First-principles data

crystal, symmetry, method, result
BaBi2O5, Cmcm, r2SCAN, stiffness matrix element C44 33.2 GPa; stiffness matrix element C55 34.7 GPa; stiffness matrix element C66 11.0 GPa
intermetallic Ti3Cu4Ga4, No. 71, r2SCAN, stiffness matrix element C11 197 GPa; stiffness matrix element C12 79.3 GPa; stiffness matrix element C13 84.1 GPa; stiffness matrix element C22 259 GPa; stiffness matrix element C23 89.9 GPa; stiffness matrix element C33 250 GPa
Y4BSe3, Cmmm, r2SCAN, stiffness matrix element C44 44.3 GPa; stiffness matrix element C55 77.4 GPa; stiffness matrix element C66 45.4 GPa
La2TiVO6, P21/c, r²SCAN+U, stiffness matrix element C44 87.7 GPa; stiffness matrix element C55 81.4 GPa; stiffness matrix element C66 95.3 GPa; stiffness matrix element C15 2.5 GPa; stiffness matrix element C25 6.8 GPa; stiffness matrix element C35 -9.8 GPa
YCuSe2, C2/m, r2SCAN, stiffness matrix element C11 103 GPa; stiffness matrix element C12 43.9 GPa; stiffness matrix element C13 38.3 GPa; stiffness matrix element C22 121 GPa; stiffness matrix element C23 22.2 GPa; stiffness matrix element C33 81.8 GPa
hafnium niobium nitride Hf4NbN5, No. 87, r2SCAN, stiffness matrix element C16 65.4 GPa
ordered YSe0.5S0.5, No. 160, r2SCAN, stiffness matrix element C11 149 GPa; stiffness matrix element C12 46.0 GPa; stiffness matrix element C13 62.7 GPa; stiffness matrix element C33 160 GPa; stiffness matrix element C44 65.5 GPa; stiffness matrix element C14 -11.5 GPa
C24H18CuN8O2, No. 2, r²SCAN+rVV10, stiffness matrix element C45 -1.4 GPa; stiffness matrix element C46 -0.4 GPa; stiffness matrix element C56 -1.8 GPa
intermetallic La2RuCu, No. 38, r2SCAN, stiffness matrix element C44 15.1 GPa; stiffness matrix element C55 25.3 GPa; stiffness matrix element C66 15.0 GPa
SrRh2(SeO3)4, P2/m, r2SCAN, stiffness matrix element C44 31.1 GPa; stiffness matrix element C55 45.4 GPa; stiffness matrix element C66 23.3 GPa; stiffness matrix element C15 -10.3 GPa; stiffness matrix element C25 3.9 GPa; stiffness matrix element C35 4.5 GPa
lithium yttrium tungstate, No. 13, r2SCAN, stiffness matrix element C11 199 GPa; stiffness matrix element C12 61.3 GPa; stiffness matrix element C13 78.9 GPa; stiffness matrix element C22 114 GPa; stiffness matrix element C23 64.9 GPa; stiffness matrix element C33 191 GPa
intermetallic Mg3RhGa, No. 63, r2SCAN, stiffness matrix element C11 135 GPa; stiffness matrix element C12 42.3 GPa; stiffness matrix element C13 56.4 GPa; stiffness matrix element C22 124 GPa; stiffness matrix element C23 61.7 GPa; stiffness matrix element C33 120 GPa